CaHfSb2 (R-3m, no. 166) by DFT (r2SCAN) → average DOS within approximately ±0.4 eV of the Fermi level 0.191 states/eV per atom
Ag8Cu (R-3) by DFT (PBEsol) → average volume per atom 16.1 Å3/atom